First-principles data

hexagonal InPd₂Sr (P6₃/mmc) | r²SCAN | volume: 23.7 Å³/atom
hexagonal Bi₃Hf₄Te (P-6m2) | r²SCAN | volume: 26.3 Å³/atom
triclinic Ag₁₆CrHg₈O₃₂Si₇ (P1) | r²SCAN | volume: 14.3 Å³/atom
monoclinic AlHfNa₄O₁₂PSi₂ (Cc) | r²SCAN | volume: 12.1 Å³/atom
MnFe8 (I4/mmm) | r²SCAN | volume: 11.9 Å³/atom
AgCuI2 (I-42d) | r²SCAN | volume: 31.2 Å³/atom
BaSr3Ti4O12 (Im-3m) | r2SCAN+rVV10 | volume: 12.1 Å³/atom
monoclinic Ni₃Y₄Zn (Pm) | r²SCAN | volume: 20.8 Å³/atom
Zn2AlO2N (Cmc21) | r2SCAN+rVV10 | volume: 11.2 Å³/atom
hexagonal NiV₃Zr₂ (P6₃/mmc) | r²SCAN | volume: 15.9 Å³/atom
CrB-type scandium monosilicide | r2SCAN+rVV10 | volume: 18.0 Å³/atom
orthorhombic BaO₃₂Sn₄Sr₂₃ (Cmmm) | r2SCANh | volume: 17.4 Å³/atom